Computed values

| Compound | Space group | System | Theory | Remark | Workfunction [eV] |
|---|---|---|---|---|---|
| CaPdAgZn | R3m | (11-20) surface, 6.6 Å film | r2SCAN | - | 3.9 |
| MgScIrNi | F-43m, cubic | (110) surface plane, slab thickness = 4.4 Å | r2SCAN | - | 3.6 |
| Fe5CoNi4 | - | thin film exposing the (110) face, ~8 Å thick ({310} of the parent tetragonal lattice), outermost Fe replaced by Pd | HSE06 | doubtful: the cells may be in different spin or electronic states, so their differences needn't come from the stated change | 4.2 |
| TaNbGe | Pnma | (001) surface, 4.2 Å film | BEEF-vdW | - | 4.6 |